{"formula": "NaCl-type HgPo", "xc": "r2SCAN+rVV10", "K_0 [GPa]": 54}
{"formula": "intermetallic MgFeIr4Ga2", "sg": "P4/mmm", "xc": "r2SCAN", "K_0 [GPa]": 231}
{"formula": "gold indium antimonide Au6InSb", "sg": "I4/mmm", "xc": "r2SCAN", "K_0 [GPa]": 113}
{"formula": "intermetallic MgIn3", "sg": "P4/mmm", "xc": "r2SCAN", "K_0 [GPa]": 43}